Simulation summary

ScInSe2 [R3m], (11-20) face, 7.6 Å thick by GGA-PBEsol -> ionization potential 4.75 eV
Rh4PtGa5 [P4/mmm] by r²SCAN -> density of states within about 0.2 eV of the Fermi level 0.329 states/eV per atom
TaMoN [P4/nmm], Nb substituting for Ta, 1 in 8 by r²SCAN -> substitution energy -0.07 eV
Ir3Ge [I4/mcm], (101) face, 8.8 Å thick by r²SCAN -> mean distance to the nearest neighbour 2.496 Å, distance between the film's outermost nuclei 7.114 Å, shortest distance between two atoms 2.473 Å
In2AlSb3 [Cmc21], substitutional Ge on the Al site (Ge_Al), 1/4 substitution by AM05 (remark: doubtful: it includes the strain energy of another functional's geometry) -> substitution energy 0.14 eV
Cd2HgS3 [Cm], Se substituting for S (site 2 of 6), 1 in 18 by LDA (remark: doubtful: it includes the strain energy of another functional's geometry) -> substitution energy 0.28 eV
Sr3Ga2O6 [I4/mmm] by HSE06 -> energy of formation -2.50 eV per atom
ordered Sn0.8Ge0.2S0.2Se1.8 [Cm], nanosheet, 2-layer-thick film by optPBE-vdW (remark: doubtful) -> electron affinity 5.58 eV
HfAgCuIn, thin film exposing the (110) face, ~14 Å thick, outermost Ag replaced by Au by HSE06 -> calculated band gap 0.00 eV
ordered CrSn0.5Si1.5 [C2] by r²SCAN -> energy of formation 0.24 eV per atom
bismuth triselenide [P21/m], neutral Se antisite on the Bi site (Se_Bi) (site 2 of 2), 40-atom supercell by r2SCAN+D4 (remark: doubtful: a missing or small moment may come from starting with too little spin, or none) -> calculated widest gap near the Fermi level 0.647 eV, calculated gap between filled and empty levels 0.000 eV [experiment: undoped Bi2Se3 (tetradymite, R-3m): band gap = 0.27 eV (298 K)]
Pt2Au3 [R-3m], (10-11) surface, 9.8 Å film by HSE06 (remark: doubtful: it includes the strain energy of another functional's geometry) -> surface energy 1.31 J/m²
indium orthophosphate [I-4], (100) face, 5.2 Å thick by r²SCAN (remark: doubtful: it includes the strain energy of another functional's geometry) -> surface energy 0.34 J/m²
MnAl2 [Fddd], Si substituting for Al, 6.25% Si by GGA-PBEsol -> density of states within about 0.4 eV of the Fermi level 0.545 states/eV per atom, spin polarisation near the Fermi level -62.81 %, net spin moment of the cell 6.995 μB, largest spin moment on one atom 1.205 μB
ordered GeS0.5Se1.5 [Cm] by SevenNet-l3i5+D3(BJ) (machine-learned potential) (remark: doubtful: it relaxed to a cell whose proportions differ from the given one's by over 8%) -> shear modulus (Hill average) 6.28 GPa, Young's modulus (Hill average) 16.49 GPa, Poisson's ratio (Hill average) 0.313
NbVS5 [P21/m], sheet, 1 layer by rVV10 -> work function 5.01 eV
Ca3Ni2Sn4 [C2/m], (010) face, 4.6 Å thick by r²SCAN -> surface energy 0.87 J/m²
FrNa2LiCu2P2 [C2/m] by BEEF-vdW (remark: doubtful: it includes the strain energy of another functional's geometry) -> energy of mixing from FrNa2Cu3P2 and FrNa2Li3P2 in the R-3m structure -26.45 meV/atom
MnPtCuAl [F-43m], (110) surface, 10.6 Å film by LDA -> work function 4.89 eV
Pd6Al5 [C2/m] by r2SCAN-L -> density of states within about 0.4 eV of the Fermi level 0.383 states/eV per atom
Co5NiAg2 [Cm], substitutional In on the Ag site (In_Ag) (next to 2 Ag and 11 Co), 1/6 substitution by r²SCAN -> density of states within about 0.4 eV of the Fermi level 0.881 states/eV per atom, spin polarisation near the Fermi level -69.07 %, net spin moment of the cell 29.19 μB, largest spin moment on one atom 1.964 μB
RhPdO2 delafossite, neutral Rh antisite on the Pd site (Rh_Pd), relative to the pure elements, supercell of 28 atoms by GGA-PBEsol -> defect formation energy 0.52 eV
paramontroseite vanadium(IV) oxide [Pnma] by TM -> density of states within about 0.4 eV of the Fermi level 0.448 states/eV per atom, spin polarisation near the Fermi level 98.06 %, largest spin moment on one atom 1.034 μB
Ca2Sc2Sb2P [I4/mmm], (100) surface, 12.1 Å film by HSE06 -> work function 3.19 eV